formula; space group; method; result
W₃Ta; P4/mmm, tetragonal; r²SCAN; "density of states within about 0.2 eV of the Fermi level 0.335 states/eV per atom; mean Fermi velocity 7.918 10⁵ m/s; shear modulus (Hill average) 127.2 GPa; Young's modulus (Hill average) 333.1 GPa; elastic constant C11 454.0 GPa; elastic constant C12 227.7 GPa"
HfPtGe; P-62m, hexagonal; HSE; density of states within about 0.2 eV of the Fermi level 0.253 states/eV per atom